Calculated properties

- LaVN3 (space group P1): r2SCAN shifted to the HSE06 gap RI (long-wavelength limit) 3.06, ε∞ 9.35, index of refraction at 589 nm 3.72, static electronic birefringence 0.248, birefringence at 589 nm 0.769, lowest photon energy with direct absorption coefficient α_dir ≥ 1 μm⁻¹ 2.02 eV